Simulation summary

With DFT-PBEsol, we obtain for wurtzite Al0.75Sc0.25N alloyed with Zn and Si at 4.17% and 4.17% of the cation sites, respectively (cell and ions relaxed to zero stress, one Al32Sc12Si2Zn2N48 SQS cell, single ferroelectric domain) (remark: not checked against measurements) a C11 of 308 GPa, a C12 of 144 GPa, a C13 of 127 GPa, a C33 of 227 GPa and a C44 of 95 GPa.